With B3LYP-D4/C-PCM with no outer waters, we obtain for aqueous [In(HO2)2(H2O)5]⁺ (capped octahedral, singlet, ligand bound by 2 O, protonated at O ×2; ligand, in any protonation state: peroxide) a bond length from In to the ligand's O of 2.134 Å, a shortest bond length from In to water of 2.268 Å and a longest bond length from In to water of 2.467 Å.